Calculated properties

Crystal  Space group  Case  Method  Calculated band gap [eV]
AgCaTeF  P4/nmm  [001] axis strained uniaxially by +0.5%  DD-r2SCANH  2.5